First-principles data

r²SCAN ΔSCF on r²SCAN+rVV10 geometries gives an F atom (bonded to Ru of the surface; one of 3 alike) of reacted ClF3 (split into Cl (on Ru) and 3 × F (on Ru)) on Ru(0001), with a quarter layer of O in hcp hollows (2×2) (coverage 0.99 per nm²) (remark: not checked against measurements; other products may be lower) a F 1s XPS chemical shift (work function of the adsorbate-free surface added) from the average of the chemically distinct F atoms bonded to Cl in gas-phase ClF$_{3}$ of -5.98 eV, an initial-state part of the F 1s shift (relative to F bonded to Cl in gaseous ClF3, the mean over its unlike such atoms, after adding the adsorbate-free surface's work function) of -2.59 eV and a final-state (screening) part of the F 1s shift (relative to F bonded to Cl in gaseous ClF3, the mean over its unlike such atoms, after adding the adsorbate-free surface's work function) of -3.39 eV.